InRh$_2$Y$_2$ (C2/c) by r²SCAN (remark: metallic, and in good metals electrons carry most of the heat) -> K/μ 3.34, longitudinal sound velocity v$_L$ 4.30 km/s, S-wave velocity V$_S$ 1.99 km/s, mean sound velocity v$_m$ 2.24 km/s, θ$_D$ 241 K, minimum phonon thermal conductivity 0.60 W/m·K
NpLaO$_5$ (C2/c) by r2SCAN shifted to the HSE06 gap -> photon energy at which the direct absorption coefficient reaches 1 μm⁻¹ 3.31 eV, computed absorption onset relative to the band gap 0.25 eV, photon energy at which the direct absorption coefficient reaches 10 μm⁻¹ 3.97 eV, optical absorption coefficient for vertical transitions at a wavelength of 589 nm 0.00 per μm, ideal solar cell efficiency η (thickness L = 0.5 μm, direct absorption) 2.2 %